Simulation summary

NbB2 (P6/mmm), vacancy-mediated migration of Ni, occupying the Nb lattice site, associated with a missing Nb atom | DFT-r2SCAN (remark: not checked against measurements; the ideal crystal is unstable in this method; activation energies built on it missed their lab check) | migration barrier within the (001) plane: 4.69 eV | upper bound on the 3D migration barrier: 7.25 eV | energy of the highest solute–vacancy exchange transition state above the lowest-energy solute–vacancy pair: 4.69 eV
RhAl (Pm-3m), Zr migration by the vacancy mechanism, on Al's site, paired with a vacancy of Al | RPBE on r2SCAN geometries (remark: not checked against measurements; activation energies built on it missed their lab check) | Em (3D): 2.19 eV | energy of the highest solute–vacancy exchange transition state above the lowest-energy solute–vacancy pair: 2.19 eV
HfC (Fm-3m), Mo migration by the vacancy mechanism, on Hf's site, paired with a vacancy of Hf | HSE06 on r2SCAN geometries (remark: not checked against measurements; a lower path may be missing; a hybrid on so coarse a k-mesh is unreliable in a metal; activation energies built on it missed their lab check) | Em (3D): 6.15 eV | energy of the highest solute–vacancy exchange transition state above the lowest-energy solute–vacancy pair: 6.15 eV
Pd2Si (P-62m), Be migration by the vacancy mechanism, on Pd's site, paired with a vacancy of Pd | PBEsol on r2SCAN geometries (remark: not checked against measurements; the whole cell distorts, so it may depend on the cell's size; activation energies built on it missed their lab check) | migration barrier within the (001) plane: 1.01 eV | upper bound on the 3D migration barrier: 1.16 eV | energy of the highest solute–vacancy exchange transition state above the lowest-energy solute–vacancy pair: 0.54 eV